Computed values

Crystal	Space group	System	Method	Remark	Total energy with respect to the ferromagnetically initialised solution [meV per Co atom]
Co3Sn2S2	R-3m, No. 166	no spin	rSCAN	doubtful: it includes the strain energy of another functional's geometry	-22.05
Ag2CoSn	Pm, No. 6	no spin	WC	doubtful: it includes the strain energy of another functional's geometry	78.23
Pd4Co2Si3	Amm2, No. 38	no spin	PW91	doubtful: it includes the strain energy of another functional's geometry	11.89
Pd3Co3GeSi2	P-6, No. 174	spins alternating (0001) planes	DFT (PBEsol)	doubtful: it includes the strain energy of another functional's geometry	15.47
L10 CoPt	-	no spin	rSCAN	doubtful: it includes the strain energy of another functional's geometry	680.0
Co3Pt3Al2	Fmmm, No. 69	no spin	DFT-LDA	doubtful: it includes the strain energy of another functional's geometry	17.30
ordered Ta0.5Nb0.5Co2	R-3m, No. 166	spins alternating (11-20) planes	DFT-LDA	doubtful: it includes the strain energy of another functional's geometry	0.01
Co3Pd	Imm2	no spin	DFT (PBEsol)	doubtful: it includes the strain energy of another functional's geometry	310.1
H4CoO2BrCl	Cm, No. 8	spins alternating (110) planes	AM05	doubtful: it includes the strain energy of another functional's geometry	-14.77
dicobalt silicide	Fm-3m, No. 225	spins alternating (001) planes	r2SCAN meta-GGA	doubtful: it includes the strain energy of another functional's geometry	5.97
TaWCo4	F-43m	spins alternating (001) planes	DFT-LDA	doubtful: it includes the strain energy of another functional's geometry	-2.21
CdCoF4	Cmmm, No. 65	no spin	revPBE+U	doubtful: it includes the strain energy of another functional's geometry	2649
CoAuAg2	Pmm2, No. 25	no spin	DFT (PBE)	doubtful: it includes the strain energy of another functional's geometry	334.3